Compound & Symmetry & Case & Method & Remark & Bond length d of the most stretched Re–Re pair at a tensile strain of 0% [Å] & Bond length d of the most stretched Re–Re pair at a tensile strain of 1% [Å] & Bond length d of the most stretched Re–Re pair at a tensile strain of 2.5% [Å] & Bond length d of the most stretched Re–Re pair at a tensile strain of 5% [Å] & Bond length d of the most stretched Re–Re pair at a tensile strain of 7.5% [Å] & Bond length d of the most stretched Re–Re pair at a tensile strain of 10% [Å] \\
\hline
rhenium & P6₃/mmc & under [101̄0] uniaxial tensile stress & DFT-r2SCAN & in r2SCAN the structure is unstable, or nearly so, even before it's strained & 2.756 & 2.775 & 2.802 & 2.850 & 2.899 & 2.949 \\